When one impact of a neutral 35 eV Ar atom on fluorinated m-HfO2(-111) (18.3 F/nm²) (incident along the normal, aimed at a point 0.1 Å from the highest Hf atom, on a line that passes 0.54 Å from F 1.8 Å above the top and 0.10 Å from Hf at the top, slab at 0 K) is calculated with RPBE on r2SCAN geometries (remark: not checked against measurements; one trajectory, not a mean), the net energy change of the relaxed slab plus any departed species at rest, relative to the pristine slab and the free projectile is 1.62 eV. We ran r2SCAN on one impact of a neutral 25 eV Ar atom on initially clean buckled-dimer Si(100)-p(2×2) with 13.5 F atoms added per nm² (incident along the normal, aimed at a point 0.1 Å from the highest Si atom, on a line that passes 1.30 Å from F 0.8 Å above the top and 1.50 Å from F 0.6 Å above the top, slab at 0 K) (remark: not checked against measurements; one trajectory, not a mean) and found that its net energy change of the relaxed slab plus any departed species at rest, relative to the pristine slab and the free projectile is 2.04 eV.